DFT results

Task: estimate the r2SCAN result for the point defect V_Al⁰ (site 3 of 3) in Al₃Ta₃N₈ in Pm, No. 6 (42 atoms/cell).
Answer: cell spin magnetic moment 3 μ_B and maximum spin magnetic moment on a single atom 0.575 μ_B

Q: What does HSE06@PBE give for HfSnGeSi₃N₈ in Pm, No. 6?
A: The calculated band gap E_g is 3.25 eV.

Task: estimate the PBEsol result for HfZr₃N₄ in Pm3̄m, No. 221.
Answer: lattice parameter a 4.538 angstrom

Q: What does PBEsol give for FeMo in Pm-3m?
A: The magnetization M is 0.92 μB per atom.

Q: What does PET-OMAD-S (machine-learned potential) give for HfZrN2 in Pmmn?
A: The B_0 is 236 GPa.

Task: estimate the PBE result for the (11-20) surface of Ti2CN in R-3m (4.5 Å film).
Answer: E_vac − E_F 3.87 eV

Q: What does PBE give for the (110) surface of Ti2CrN3 in I4/mmm (6.3 Å film)?
A: The magnetization M is 0.42 μB per atom.

Q: What does PBE give for the point defect Nᵢ⁰ in Sc₃AlN₄ in I4/mmm, No. 139 (supercell size: 32 atoms, reference: pure elements)?
A: The formation energy E_f is 2.82 eV.

Task: estimate the BLYP result for the point defect Pb_Al (next to 4 Ag and 8 Al) in AgAl₃ in Cmmm, No. 65 (1 out of 24).
Answer: electronic density of states near the Fermi level (within about 0.4 eV) 0.346 states/eV per atom

Q: What does PBE give for a (101̄0) slab of Co₂NiSi₆ in P3̄m1, No. 164 (thickness t = 13.1 Å)?
A: The mean NN distance is 2.296 angstrom, the film thickness (nucleus to nucleus) is 11.92 angstrom and the minimum nearest-neighbour distance is 2.267 angstrom.

Q: What does PET-MAD-S 1.6 (machine-learned potential) give for TiWMoReS₈ in Pmm2, No. 25 (remark: doubtful: it includes the strain energy of another functional's geometry)?
A: The excess enthalpy over a mechanical mixture of Pmm2 W₂MoReS₈ and Pmm2 Ti₂MoReS₈ is -43.51 meV/atom.

Task: estimate the PBE result for the (100) surface of MoP2 in C2/m (11.2 Å film).
Answer: electronic density of states near the Fermi level (within about 0.2 eV) 0.399 states/eV per atom

Q: What does MACE-MPA-0 (machine-learned potential) give for In₂GaAlSb₃As in Amm2, No. 38?
A: The average volume per atom is 31.2 Å^3/atom.

Task: estimate the LDA result for LuGaAl₂O₆ in R3, No. 146.
Answer: polycrystalline longitudinal elastic wave velocity v_l 7.124 km/s, speed of sound (shear waves, polycrystal) 3.814 km/s and Debye temperature from elastic constants 594.8 K

Task: estimate the PBE result for the point defect V_Cd⁰ in cubic spinel cadmium indate (28 atoms/cell).
Answer: average nearest-neighbor outward relaxation at the defect site 0.124 angstrom and maximum host-atom displacement Δr_max 0.132 angstrom

Task: estimate the MACE-MPA-0 (machine-learned potential) result for MoCoAl₁₀ in R3̄, No. 148.
Answer: heat of formation -0.17 eV per atom